Crystal, Symmetry, Case, measured, Functional, Remark, E_vac − EF [eV]
NiAs-type NiBi(10-10) surface, "P63/mmc, hexagonal", 10.7 Å film, -, PW91, -, 4.2
CuAuSb2, -, "(10-10)-oriented film, about 11 Å thick, with In for the outermost Sb", -, GGA-PBE, -, 4.0
monoclinic Rh3Te4(001) surface, "C2/m, monoclinic", 5.9 Å film, -, AM05, -, 4.7
GeSSe, P3m1, "sheet, 2 layers", -, PBEsol+D3(BJ), doubtful, 5.4
trigonal MoVN2(10-10) surface, "P-3m1, trigonal", 7.2 Å film, -, GGA-PBEsol, -, 4.5
hcp Pd(10-10) surface, -, 19.2 Å film, Pd (Fm-3m): work function 5.12 eV (given as chemical potential of solid metal), r²SCAN, -, 5.2
NbTiO4, -, "(100)-oriented film, about 10 Å thick ({110} on the underlying tetragonal axes), with S for the outermost O", -, GGA-PBEsol, doubtful, 5.4
tetragonal FeLiO2(001) surface, "I41/amd, tetragonal", 4.1 Å film, -, GGA-PBEsol, -, 4.8
orthorhombic Al3Cu2Ir(010) surface, "Cmmm, orthorhombic", 6.3 Å film, -, GGA-PBEsol, -, 4.8
orthorhombic Pd2Ag3LiH4(010) surface, "Amm2, orthorhombic", 6.9 Å film, -, GGA-PBEsol, -, 4.5
TaNb2C3, Immm, "(010) surface, 4.4 Å film", -, WC, -, 3.3
tetragonal WGe2(001) surface, "I4/mmm, tetragonal", 8.2 Å film, -, GGA-PBEsol, -, 4.6
tetragonal NbSiAs(100) surface, "P4/nmm, tetragonal", 6.9 Å film, -, r2SCAN+D3(BJ)-ATM, -, 4.5
monoclinic AlCu5(100) surface, "C2/m, monoclinic", 12.7 Å film, -, GGA-PBE, -, 4.9
monoclinic ordered W0.5Mo0.5Si2(100) surface, "C2/m, monoclinic", 11.7 Å film, -, GGA-PBEsol, -, 4.5
Al, -, "(311)-oriented film, about 11 Å thick", -, optB86b-vdW, -, 4.4